DFT results

formula  symmetry  system  method  remark  result
LaAlO3 (amorphous)  -  one Ar atom, most stable location in one simulation box, center-to-nearest-atom distance in undisturbed glass: 2.37 Å, shortest contact: Ar···O 2.74 Å  PBE0-D3(BJ) on r2SCAN+rVV10 geometries  not checked against measurements; a learned potential made the glass  dissolution energy (referenced to the free gas, negative if favorable) 0.53 eV
α-Al2O3  R-3c  C on Al's site next to La on Al's site, in its lowest form at each charge  hybrid DFT (HSE06)  the supercell may bias an open shell's anisotropy; not checked against measurements  dE_f/dε_∥ ((001) biaxial strain, tension positive, charge state +2, EF = E_VBM) -257 meV/%; strain derivative of the defect formation energy for uniaxial stress along [100] (tensile strain positive), charge state +2, EF at the VBM, minimum over defect orientations -128 meV/%; max ∂E_form/∂ε for [100] uniaxial stress, tension positive, maximum taken over orientations, charge state q = +2, εF = VBM -25 meV/%
HfSiO4  I4_1/amd, No. 141  lanthanum at the hafnium position paired with an oxygen vacancy, charge 0, spin 1/2, about Cs symmetry, nucleus: Hf with 7 O at 2.04 to 2.25 Å, 3.16 Å from the atom with the most spin  hybrid DFT (HSE06)  this charge is never the stable one; the isotropic part lacks core polarization  ¹⁷⁷Hf isotropic hyperfine parameter a_iso -4.89 MHz; ¹⁷⁷Hf anisotropic hyperfine parameter b (A∥ = a + 2b) 2.01 MHz
missing O atom near the interface of amorphous La2O3 with amorphous HfO2  -  distance to interface 2 = 1.2 Å, in a-HfO2, nearest neighbors 3 × Hf, 1 × La  hybrid DFT (HSE06)  one site in one model  net spin moment of the cell at charge +1 1 Bohr magnetons; minimum hafnium–hafnium separation across the vacancy in the +1 charge state 3.18 Å; peak single-atom spin from Hirshfeld population analysis, on Hf, in the +1 charge state 0.26 Bohr magnetons